Compound, Symmetry, Method, Computed band gap [eV]
lanthanum tantalate, I4_1/a, HSE, 6.38
AsTeCl, P6_3mc, HSE, 1.66
Mn3WO6, R3, HSE, 2.82
Sr2FeAsO6, Fm-3m, r²SCAN, 1.53
Al3PSe3, Cm, DD-RSH-CAM with spin-orbit coupling, 2.36
LiSc2Be3Si3, P63/mcm, r²SCAN, 0.00
Na3AuO2, Ibam, HSE06+D3, 2.46
bromine monochloride, C2/m, HSE, 1.27
LiNiGe2, Cmcm, GGA-PBE, 0.00
ZnSn2Cl6, P2_1/c, HSE, 4.07
Ba2LaNbO6, P2_1/c, r²SCAN, 3.60
Pb2Bi2O4S, Cmmm, HSE, 1.21
Rb2NiP2, Pnma, r²SCAN, 1.34
NpIr2Sn2, P4/nmm, r²SCAN, 0.00
LiBaBr3, P6_3/m, HSEsol, 5.81
Cs3Rb3Au2(N3)4, C2/m, DD-r²SCANH with spin-orbit coupling, 1.81